Computed values

Calculations on polar orthorhombic (Pca21) HfO2 with Ca on 3.12% of the cation sites and compensating vacancies on 1.56% of the O sites ((001) film at -1% biaxial strain, one quasi-random Hf31CaO63 cell) with r²SCAN+rVV10 yield a V/N_cation of 32.83 Å3, a mean polar off-site displacement of the anion sublattice from fluorite of 0.284 Å and a mean biaxial stress (tension positive) of -4.9 GPa.
Calculations on Cd_C in zincblende SiC (charge +4) with r2SCAN meta-GGA yield a diagonal element of the isotropic on-site force-constant matrix of Cd of 10.6 eV/Å².
With ωB97M-V//ωB97X-D3(BJ), we obtain for gaseous Re(NMe2) (name: (dimethylamido)rhenium) an anion energy change on optimisation from the neutral molecule's geometry of -0.26 eV.
With DFT (PBEsol), we obtain for Ta,N-codoped polar orthorhombic HfO2 (Pca2₁) with Ta on 12.5% of cation sites and N on 6.25% of anion sites (stress-free, one quasi-random Hf28Ta4O60N4 cell) (remark: not checked against measurements) a Hill average of the bulk modulus, KH of 226 GPa and a G_VRH of 115 GPa.